We ran DFT-HSE06 on the (001) surface of Pt4Sn (space group Imma) (film 22.0 angstroms in thickness) and found that its computed bandgap is 0.0 eV.

When the (001) surface of VP4 (space group C2/m) (9.8 Å film) is calculated with PBEsol+DMFT, the computed bandgap is 0.0 eV.

When MoRu2Ni (space group Imm2) is calculated with DFT-r2SCAN, the computed bandgap is 0.0 eV.

When the (010) surface of Ag3Al5 (space group Cm) (film 4.4 angstroms in thickness) is calculated with DFT-HSE06, the computed bandgap is 0.0 eV.